| formula | system | method | remark | ε(0/-1) − E_VBM, Si0.25Ge0.75 [eV] | thermodynamic transition level (0/-1), energy below the conduction band edge of Si0.25Ge0.75 [eV] | (0/-1) charge transition level above the VBM of amorphous SiO2 [eV] | (0/-1) charge transition level below the CBM of amorphous SiO2 [eV] |
|---|---|---|---|---|---|---|---|
| V_Ge near the interface of SiO2 on a strain-relaxed Si0.25Ge0.75(001) substrate | z = 4.7 Å into Si0.25Ge0.75, with z = 0 at interface 2, site surrounded by 3 Ge and 1 Si nearest neighbours | DFT-HSE06 | one site in one model; includes a wider rearrangement of the stack; not converged with the cell's size; this method missed its lab check | 0.20 | 0.63 | 4.57 | 2.90 |